Simulation summary

BeAl₂Te₃Se [P1, #1], +3% uniaxial strain parallel to [100] | PBEsol | E_strain 3.171 meV/atom | uniaxial stress (tension positive) 1.310 GPa
SnGe₁₂Si₃ [P3m1, #156], +3% (0001) biaxial strain | GFN1-xTB (tight binding) | E_strain 16.75 meV/atom | mean biaxial stress (tension positive) 3.495 GPa
Heusler TiCu₂Al, +1.5% uniaxial strain parallel to [110] | PET-OMat-S (machine-learned potential) | E_strain 1.353 meV/atom | uniaxial stress (tension positive) 2.175 GPa
2H-SiC [P63mc], +0.5% uniaxial strain along [11-20] | r2SCAN | E_strain 0.396 meV/atom | uniaxial stress (tension positive) 2.528 GPa
ZrNi₅ [Cmmm, #65], +1.6% uniaxial strain parallel to [010] | PET-OMAD-S (machine-learned potential) | E_strain 1.411 meV/atom | uniaxial stress (tension positive) 2.403 GPa
Sc₂RuPt [P4/mmm, #123], +1% (100) biaxial strain | HSE06 | E_strain 3.370 meV/atom | mean biaxial stress (tension positive) 3.220 GPa
YRu₂GeSi [I4mm, #107], under biaxial strain of +3% in the (001) plane, other dimensions fixed | r2SCAN+SOC | E_strain 34.20 meV/atom | mean biaxial stress (tension positive) 10.06 GPa
Ta₅Rh [P4/mmm, #123], -1% (001) biaxial strain | PET-OMat-S (machine-learned potential) | E_strain 2.698 meV/atom | mean biaxial stress (tension positive) -2.469 GPa
CaNiF₆ [R-3, #148], +4.5% uniaxial strain parallel to [1-100] | LDA | E_strain 1.702 meV/atom | uniaxial stress (tension positive) 0.940 GPa
B1 GaN, +1.5% (110) biaxial strain | LDA | E_strain 7.091 meV/atom | mean biaxial stress (tension positive) 8.012 GPa
Ga₂Te₅ [I4/m, #87], [001] axis strained by +2.4%, remaining dimensions unchanged | r2SCAN | E_strain 3.641 meV/atom | uniaxial stress (tension positive) 1.469 GPa
α-NbPd₃, -1% (110) biaxial strain | PET-OMat-S (machine-learned potential) | E_strain 3.268 meV/atom | mean biaxial stress (tension positive) -3.404 GPa
AgCuCdSiSe₄ [I-4, #82], +2.4% uniaxial strain parallel to [110] | r2SCAN | E_strain 2.458 meV/atom | uniaxial stress (tension positive) 1.371 GPa
Li₂ClI [I-42d, #122], under biaxial strain of +3% in the (001) plane, other dimensions fixed | PBEsol | E_strain 5.655 meV/atom | mean biaxial stress (tension positive) 1.116 GPa
2H-WSe2 [P63/mmc], +1% uniaxial strain along [11-20] | rev-vdW-DF2 | E_strain 0.950 meV/atom | uniaxial stress (tension positive) 1.752 GPa
Ta₂O₅ [Pmmn, #59], -2% uniaxial strain parallel to [001] | r2SCAN | E_strain 8.305 meV/atom | uniaxial stress (tension positive) -11.70 GPa
ScGa₂AlN₄ [P3m1, #156], -1.5% (0001) biaxial strain | PET-OMat-S (machine-learned potential) | E_strain 6.125 meV/atom | mean biaxial stress (tension positive) -5.536 GPa
InGaAl₂N₄ [R3m, #160], -2.4% (0001) biaxial strain | r2SCAN | E_strain 18.84 meV/atom | mean biaxial stress (tension positive) -10.73 GPa
A15-type V₃Ge, [001] axis strained by -1.5%, remaining dimensions unchanged | PET-OMAD-S (machine-learned potential) | E_strain 2.642 meV/atom | uniaxial stress (tension positive) -4.470 GPa
Ruddlesden-Popper Ba2SnO4 [I4/mmm], +3% shear strain between [001] and [100] | MS1 | E_strain 2.211 meV/atom | shear stress component 1.397 GPa
Fr₃CsPt₂H₄ [Amm2, #38], +1.5% (100) biaxial strain | r2SCAN+SOC | E_strain 1.286 meV/atom | mean biaxial stress (tension positive) 0.479 GPa
SrCoO₆Br [P312, #149], +0.5% uniaxial strain parallel to [0001] | r2SCAN | E_strain 0.129 meV/atom | uniaxial stress (tension positive) 0.655 GPa
C15 NbCo2 [Fd-3m], +1% uniaxial strain along [111] | SevenNet-0 (machine-learned potential) | E_strain 0.635 meV/atom | uniaxial stress (tension positive) 1.581 GPa
SiSSe [Ima2, #46], +2% (010) biaxial strain | PBEsol+D3 (remark: doubtful: it relaxed to a cell whose proportions differ from the given one's by over 8%) | E_strain 2.844 meV/atom | mean biaxial stress (tension positive) 1.030 GPa